Computed values

## monoclinic Lu15O24Zr (space group C2, No. 5)
r²SCAN results
D(EF): 0.18 per eV per atom

## monoclinic AmK4Nb5O15 (space group C2/m, No. 12)
r²SCAN results
D(EF): 0.18 per eV per atom

## monoclinic LaLiSr2Te4 (space group P2/m, No. 10)
r²SCAN+rVV10 results
mean atomic volume: 34.5 Å^3/atom

## rhombohedral Cu2MgZn2 (space group R-3m, No. 166)
r²SCAN results
imaginary part of the interband dielectric function at 0.5 eV: 21
imaginary part of the interband dielectric function at 0.75 eV: 15
imaginary part of the interband dielectric function at 1 eV: 9.6
imaginary part of the interband dielectric function at 1.25 eV: 7.1
imaginary part of the interband dielectric function at 1.5 eV: 6.8
imaginary part of the interband dielectric function at 2 eV: 16

## orthorhombic Li6O11Sr3Ta2 (space group Pmma, No. 51)
r²SCAN results
formation energy: -2.81 eV/atom

## Ti4IrZn (space group P4/mmm)
r²SCAN results
unscreened plasma energy of the conduction electrons: 3.60 eV
minimum Drude plasma frequency over polarization directions: 2.31 eV
lowest plasmon energy: 14.81 eV
solar-weighted absorptance of an optically thick sample: 43 %
daylight transmission at 10 nm thickness: 17 %
spectral extent of optical hyperbolicity: 0.00 eV

## tetragonal Au12CrPd3 (space group P4/mmm, No. 123)
r²SCAN results
n(Cr 3d) per atom summed over filled states: 4.9
centroid of the occupied Cr 3d PDOS (EF = 0): -1.55 eV
n(Pd 4d) per atom summed over filled states: 9.5
centroid of the occupied Pd 4d PDOS (EF = 0): -2.02 eV
n(Au 5d) per atom summed over filled states: 9.7
centroid of the occupied Au 5d PDOS (EF = 0): -4.23 eV

## tetragonal ReRuV4 (space group P4/mmm, No. 123)
r²SCAN results
ε′(633 nm): 12
dielectric loss factor ε″ at 633 nm wavelength: 32